First-principles data

With r2SCAN+SOC, we obtain for Ta2NbWRu2 (Cmmm) (at 5 GPa) an electronic DOS in a window of about ±0.2 eV centered on the Fermi energy of 0.618 states/eV per atom.
With r²SCAN, we obtain for hexagonal AuAl (P-6m2) a mean atomic volume of 18.5 Å^3/atom.